Calculated properties

| formula | case | functional | nearest surface Si distance from adsorbate O [Å] | length of the longest C-C bond within the adsorbed species [Å] | maximum Co-O bond length within the adsorbate [Å] | maximum C-O bond length within the adsorbate [Å] |
|---|---|---|---|---|---|---|
| Co(acac)3 adsorbed on Si-terminated CoSi2(111) precovered with 4.0 Si per nm² | 1.49 nm² cell, acac: acetylacetonate | rev-vdW-DF2 | 1.79 | 1.51 | 2.18 | 1.36 |